DFT results

formula  space group  case  theory  remark  work function Φ [eV]  expt.
Cu2Rh  No. 139  (001) surface, 21.8 Å film  DFT-PBEsol  -  4.37  -
AgAu2Sn  No. 187  (11-20) surface, 8.3 Å film  DFT (LDA)  -  4.63  -
Ge2HfSi2Ti  No. 22  (110) surface, 6.5 Å film  r2SCAN+SOC  -  4.71  -
Au2Nb3  -  thin film exposing the (001) face, about 8 Å thick, with Cd for the outermost Au  DFT-PBE  -  4.11  -
C4Si3Ta  No. 156  (11-20) surface, 4.7 Å film  DFT-r2SCAN  -  4.41  -
Se4SnZr  No. 10  two-dimensional crystal, 1 layer  DFT (LDA)  -  6.14  -
HfTiSi2  P21/m  (010) surface, 7.4 Å film  DFT-PBEsol  -  3.82  -
molybdenum (Mo)  No. 229  (001) surface, 15.8 Å film  DFT-PBEsol  -  3.95  work function = 4.4 eV (single crystal, (001) face)
CoGeIrSi  No. 4  (100) surface, 13.9 Å film  DFT-PBEsol  -  4.64  -
LiPd  No. 187  (11-20) surface, 9.6 Å film  DFT-PBE  -  3.43  -
CoFe2Ni  No. 139  (100) surface, 3.6 Å film  DFT-PBE  -  4.60  -
CoPt2Al2  Imm2  (010) surface, 7.4 Å film  DFT-PBE  -  4.74  -
iron distannide (FeSn2)  No. 140  (101) surface, 10.2 Å film  DFT-PBEsol  not the ground state  4.23  -
BC2Sc2  No. 139  (110) surface, 4.7 Å film  DFT-PBE  -  3.05  -
L12 Pd3Sn  -  (111) surface, 7.0 Å film  DFT-HSE06  doubtful  4.98  -
AgIn  No. 12  (100) surface, 14.4 Å film  rev-vdW-DF2  -  4.23  -